Crystal  System  Theory  Remark  Result
splitting of RuH(PF3)* into co-products RuH* and PF3* on the (0001) face of ruthenium  -  harmonic transition-state theory on optB88-vdW//rev-vdW-DF2  the same calculation in rev-vdW-DF2 missed its lab check on barriers; a bond is so stretched that an adsorbate may be little more than its pieces; a ligand is bound by another atom than usual; the barrier may be far too high, as the path may not begin at the reactant's lowest pose; the path may not begin at the reactant's pose; the saddle is mainly another motion than the bond's breaking  log10 of the forward rate coefficient in s⁻¹ at 200 °C 7.3; log10 of the forward rate coefficient in s⁻¹ at 300 °C 8.1; log10 of the forward rate coefficient in s⁻¹ at 400 °C 8.8
on Co(0001), the step SiH2OC(CH3)(CHC(CH3)(O))(a) → acac(a) + SiH2(a)  acac: acetylacetonate  harmonic transition-state theory on optB88-vdW//rev-vdW-DF2  the same calculation in rev-vdW-DF2 missed its lab check on barriers; the saddle has no imaginary mode on a rigid slab; the barrier may be far too high, as the path may not begin at the reactant's lowest pose  log10 of the forward rate coefficient in s⁻¹ at 200 °C 4.7; log10 of the forward rate coefficient in s⁻¹ at 300 °C 6.1; log10 of the forward rate coefficient in s⁻¹ at 400 °C 7.1; log10 of the site-normalized backward rate constant in s⁻¹ at unit coverages, 300 °C 8.3
dissociation of C2H2* into CHC* and H* on N-terminated ε-TaN(10-11)  -  harmonic transition-state theory on rev-vdW-DF2  this method missed its lab check on barriers  log10 of the forward rate coefficient in s⁻¹ at 200 °C 1.2; log10 of the forward rate coefficient in s⁻¹ at 300 °C 3.3; log10 of the forward rate coefficient in s⁻¹ at 400 °C 4.9; log10 of the site-normalized backward rate constant in s⁻¹ at unit coverages, 300 °C 2.8; log10 of the reactive sticking coefficient at 300 °C 0.0
elementary step cyclo[CCCHCHCHCH]* + O* -> cyclo[CCCCHCHCH]* + OH* on the Ir(211) surface  -  harmonic transition-state theory on RPBE//rev-vdW-DF2  the barrier may be too low, as DFT didn't follow the whole path  log10 of the forward rate constant in s⁻¹ at 200 °C, per site at unit coverages -4.7; log10 of the forward rate constant in s⁻¹ at 300 °C, per site at unit coverages -1.6; log10 of the forward rate constant in s⁻¹ at 400 °C, per site at unit coverages 0.6; log10 of the site-normalized backward rate constant in s⁻¹ at unit coverages, 300 °C -1.7
the reaction Al(CH3)3F* → Al(CH3)2F* + CH3* on Mo(111)  -  harmonic transition-state theory on r2SCAN+rVV10//rev-vdW-DF2  the same calculation in rev-vdW-DF2 missed its lab check on barriers; no saddle, as the path falls straight to the products  log10 of the forward rate coefficient in s⁻¹ at 200 °C 12.0; log10 of the forward rate coefficient in s⁻¹ at 300 °C 12.1; log10 of the forward rate coefficient in s⁻¹ at 400 °C 12.2; log10 of the site-normalized backward rate constant in s⁻¹ at unit coverages, 300 °C -4.3
the reaction N(CH3)2* → CH3NCH2* + H* on Al/Sc-terminated Al3Sc(111)  -  harmonic transition-state theory on optB88-vdW//rev-vdW-DF2  the same calculation in rev-vdW-DF2 missed its lab check on barriers  log10 of the forward rate coefficient in s⁻¹ at 200 °C 5.7; log10 of the forward rate coefficient in s⁻¹ at 300 °C 7.0; log10 of the forward rate coefficient in s⁻¹ at 400 °C 7.9; log10 of the site-normalized backward rate constant in s⁻¹ at unit coverages, 300 °C 2.2
the reaction CHCHCHCHC* → CCHCHCHC* + H* on Si-terminated hexagonal MoSi2(10-11)  -  harmonic transition-state theory on rev-vdW-DF2  this method missed its lab check on barriers  log10 of the forward rate coefficient in s⁻¹ at 200 °C -4.4; log10 of the forward rate coefficient in s⁻¹ at 300 °C -1.2; log10 of the forward rate coefficient in s⁻¹ at 400 °C 1.0; log10 of the site-normalized backward rate constant in s⁻¹ at unit coverages, 300 °C -0.1
reaction Rh(CH2CHCH2)* + O* → Rh* + CH2CHCH2O* on Rh(111)  -  harmonic transition-state theory on optB88-vdW//rev-vdW-DF2  the same calculation in rev-vdW-DF2 missed its lab check on barriers; the saddle is only one stage's, and another may be higher; DFT didn't follow the whole path  log10 of the forward rate constant in s⁻¹ at 200 °C, per site at unit coverages -5.2; log10 of the forward rate constant in s⁻¹ at 300 °C, per site at unit coverages -2.2; log10 of the forward rate constant in s⁻¹ at 400 °C, per site at unit coverages -0.1; log10 of the site-normalized backward rate constant in s⁻¹ at unit coverages, 300 °C 6.6
dissociation of adsorbed SiH3N(CH3)2 into adsorbed SiH2N(CH3)2 and adsorbed H on the Si-terminated (021) surface of C49-TiSi2 (indexed with a < c < b)  -  harmonic transition-state theory on r2SCAN+rVV10//rev-vdW-DF2  the same calculation in rev-vdW-DF2 missed its lab check on barriers; the surface itself rearranges  log10 of the forward rate coefficient in s⁻¹ at 200 °C 12.7; log10 of the forward rate coefficient in s⁻¹ at 300 °C 12.8; log10 of the forward rate coefficient in s⁻¹ at 400 °C 12.9; log10 of the site-normalized backward rate constant in s⁻¹ at unit coverages, 300 °C 8.6; log10 of the reactive sticking coefficient at 300 °C 0.0
cleavage of hydrogen from surface-bound CHNH2, with CNH2 and H both staying adsorbed, on Al3Ta(110) terminated by aluminum  -  harmonic transition-state theory on RPBE//rev-vdW-DF2  -  log10 of the forward rate coefficient in s⁻¹ at 200 °C 5.9; log10 of the forward rate coefficient in s⁻¹ at 300 °C 7.2; log10 of the forward rate coefficient in s⁻¹ at 400 °C 8.2; log10 of the site-normalized backward rate constant in s⁻¹ at unit coverages, 300 °C 13.1
splitting of CCCHCC* into CHCC* + C2* on the mixed aluminum/rhodium-terminated RhAl(110) surface  -  harmonic transition-state theory on optB88-vdW//rev-vdW-DF2  the same calculation in rev-vdW-DF2 missed its lab check on barriers  log10 of the forward rate coefficient in s⁻¹ at 200 °C -6.8; log10 of the forward rate coefficient in s⁻¹ at 300 °C -3.4; log10 of the forward rate coefficient in s⁻¹ at 400 °C -1.0; log10 of the site-normalized backward rate constant in s⁻¹ at unit coverages, 300 °C 3.0
surface dissociation step CH2NH* + * → CHNH* + H* on N/Ti-terminated TiN(100)  -  harmonic transition-state theory on optB88-vdW//rev-vdW-DF2  the same calculation in rev-vdW-DF2 missed its lab check on barriers  log10 of the forward rate coefficient in s⁻¹ at 200 °C -0.4; log10 of the forward rate coefficient in s⁻¹ at 300 °C 1.7; log10 of the forward rate coefficient in s⁻¹ at 400 °C 3.1; log10 of the site-normalized backward rate constant in s⁻¹ at unit coverages, 300 °C 6.7; log10 of the reactive sticking coefficient at 300 °C -5.6